Calculated properties

Calculations on Cd₄GeO₈Si (space group F-43m, no. 216) (cell parameters taken from Zn₄SiGeO₈) with r2SCAN meta-GGA (remark: without LO-TO splitting) yield a highest zone-center phonon of 1029 cm-1.

Calculations on CdO₃Sn (space group R-3c, no. 167) with PET-OMat-S (machine-learned potential) (remark: without LO-TO splitting) yield a highest zone-center phonon of 664 cm-1.

Calculations on CrNiO₃ (space group R-3, no. 148) with r2SCAN meta-GGA (remark: without LO-TO splitting) yield a highest zone-center phonon of 650 cm-1.

Calculations on SiGe4C (space group P3m1) with GFN1-xTB (tight binding) (remark: without LO-TO splitting) yield a highest zone-center phonon of 525 cm-1.

Calculations on O₂Ti₃VZr₂ (space group Imm2, no. 44) (-3.6% uniaxial deformation along [010]) with PET-MAD-S 1.6 (machine-learned potential) (remark: without LO-TO splitting) yield a highest zone-center phonon of 533 cm-1.

Calculations on HfSeTe (space group C2/m, no. 12) (+1.5% (100) biaxial strain) with rVV10 (remark: without LO-TO splitting) yield a highest zone-center phonon of 187 cm-1.

With DFT (PBEsol), we obtain for In₅Sr (space group F-43m, no. 216) (remark: without LO-TO splitting) a highest zone-center phonon of 176 cm-1.

With DFT (PBEsol), we obtain for MoNi2Al (space group P4/mmm) (+1.5% shear strain between [110] and [001]) (remark: without LO-TO splitting) a highest zone-center phonon of 333 cm-1.

With SevenNet-l3i5 (machine-learned potential), we obtain for Ga₇N₂P₂Sb₃ (space group R3m, no. 160) (remark: without LO-TO splitting) a highest zone-center phonon of 565 cm-1.

With HSE06+D3, we obtain for PS (space group C2/c, no. 15) (at a pressure of 2 GPa) (remark: without LO-TO splitting) a highest zone-center phonon of 496 cm-1.

Calculations on Al₃InP₂Sb₂ (space group Cm, no. 8) (+2% (001) biaxial strain) with SevenNet-0 (machine-learned potential) (remark: without LO-TO splitting) yield a highest zone-center phonon of 373 cm-1.

With rVV10, we obtain for Ti5S2Se6Te2 (space group P3m1) (+1% biaxial strain in the (0001) plane) (remark: without LO-TO splitting) a highest zone-center phonon of 331 cm-1.

Calculations on BLiS₂ (space group I-42d, no. 122) with SevenNet-0+D3(BJ) (machine-learned potential) (remark: without LO-TO splitting) yield a highest zone-center phonon of 586 cm-1.

With SevenNet-l3i5 (machine-learned potential), we obtain for GaNTi₂ (space group R3m, no. 160) (remark: without LO-TO splitting) a highest zone-center phonon of 488 cm-1.

With DFT (PBEsol), we obtain for LaLiSTe (space group R-3m, no. 166) (+1.5% (10-10) biaxial strain, out-of-plane dimension fixed) (remark: without LO-TO splitting) a highest zone-center phonon of 294 cm-1.

With r2SCAN meta-GGA, we obtain for Sn5S2SeTe2 (space group C2/m) (remark: without LO-TO splitting) a highest zone-center phonon of 173 cm-1.